Simulation summary

When a nanosheet of TlI (+1% biaxial strain in its plane) is calculated with WC, the CBM effective mass is 0.29 m0.
We ran RPBE on In2Al2P3As (R3m, #160) (-2.4% biaxial strain in the (0001) plane) and found that its CBM effective mass is 0.28 m0.
We ran PBEsol on Ga3AlP3As (R3m, #160) (remark: doubtful) and found that its CBM effective mass is 0.33 m0.
When Mg4HfSnSi2N8 (P1) (on the lattice of Mg4SnGeSi2N8) is calculated with PBE, the CBM effective mass is 0.35 m0.
We ran GFN1-xTB (tight binding) on W3MoSe7Te (P3m1, #156) and found that its CBM effective mass is 0.64 m0.
When ordered Hf0.25Ti0.75O2 (P2/m, #10) (-0.5% biaxial strain in the (100) plane) is calculated with GFN1-xTB (tight binding), the CBM effective mass is 1.42 m0.
When Pb2SO5 (C2/m, #12) (-3% uniaxial strain along [010], other dimensions held) is calculated with PBE, the CBM effective mass is 0.57 m0.
We ran LDA on InGaAl2O6 (Cm) (-1% biaxial strain in the (001) plane) and found that its CBM effective mass is 0.30 m0.
We ran r2SCAN on Sb3GaAs4 (R3m) and found that its CBM effective mass is 0.51 m0.
We ran rev-vdW-DF2 on Pb2InNbO6 (Pmm2) and found that its CBM effective mass is 0.45 m0.
We ran PBEsol on Ge2COS (Cc) (+1.5% biaxial strain in the (001) plane, other dimensions held) and found that its CBM effective mass is 0.36 m0.
When B6N5P (Cm) is calculated with r2SCAN, the CBM effective mass is 0.44 m0.
Experimentally, BaSnO3 (Pm-3m) has an electron mass of 0.4 m_e (film, 298 K, from thermopower versus carrier density, La-doped, thermopower modulation). We ran PBEsol on cubic perovskite BaSnO3 (+1% uniaxial strain along [001]) and found that its CBM effective mass is 0.15 m0.
When Pb2BiTaO6 (Amm2) (+1.12% shear strain between [001] and [100]) is calculated with r2SCAN, the CBM effective mass is 0.57 m0.
When Ge3Si3N8 (C2) (-3% biaxial strain in the (001) plane) is calculated with PBEsol, the CBM effective mass is 0.50 m0.
We ran rev-vdW-DF2 on Ge2As2Te5 (P-3m1, #164) (at 1 GPa) (remark: doubtful: the gap is so narrow that the bands may be inverted) and found that its CBM effective mass is 0.08 m0.
We ran r2SCAN on Li3TaSe2Te2 (F-43m, #216) (remark: doubtful) and found that its CBM effective mass is 1.62 m0.
When AlPO4 (I-4, #82) (-1.5% biaxial strain in the (001) plane) is calculated with GLLB-SC, the CBM effective mass is 0.60 m0.
We ran PBEsol on YGaAlN3 (Cm, #8) (+3% uniaxial strain along [100]) and found that its CBM effective mass is 0.66 m0.
We ran PBE on PbAl2ZrO6 (I-42m, #121) and found that its CBM effective mass is 0.89 m0.
When Sn2ZrTiO6 (Pmm2, #25) is calculated with LDA, the CBM effective mass is 0.33 m0.
We ran PBE on Zn2SiO4 (I-42d) (-0.75% biaxial strain in the (001) plane) and found that its CBM effective mass is 0.33 m0.
When CaCdZn2O4 (Amm2) (+3% biaxial strain in the (010) plane, other dimensions held) is calculated with PBEsol, the CBM effective mass is 0.19 m0.
We ran mBJ on PbSi2C3 (Imm2, #44) (+2.4% uniaxial strain along [010], other dimensions held) and found that its CBM effective mass is 0.32 m0.